First-principles data

surface reaction NiCl(ads) → Ni(ads) + Cl(ads) on Al-terminated Ni$_2$Al$_3$(10-11) by rev-vdW-DF2 → r(Ni···Cl) of the scissile bond in the transition structure 3.02 angstrom, modulus of the imaginary harmonic frequency of the transition structure on a rigid slab 78 1/cm, net Bader charge on the adsorbate in the activated complex -2.50 e, zero-point energy correction to the forward activation energy -0.01 eV